First-principles data

Cr3GaN [P-4m2] by DFT-r2SCAN -> cell volume per atom 12.5 Å³/atom
OsSi2 [Cmce] by r2SCAN+rVV10 -> cell volume per atom 14.1 Å³/atom
AgMg2AlS4 [Pmn21] by r2SCAN+rVV10 -> cell volume per atom 21.8 Å³/atom
Zr5C4O [R-3m] by DFT-r2SCAN -> cell volume per atom 12.9 Å³/atom
Bi3AsTe3S3 [R3m, No. 160] by r2SCAN+rVV10 -> cell volume per atom 28.8 Å³/atom
ScB4 [P4/mbm, No. 127] by DFT-r2SCAN -> cell volume per atom 9.4 Å³/atom
NaGeSbTe3 [P3m1] by r2SCAN+rVV10 -> cell volume per atom 29.7 Å³/atom
AuHg [P63/mmc] by DFT-r2SCAN -> cell volume per atom 23.0 Å³/atom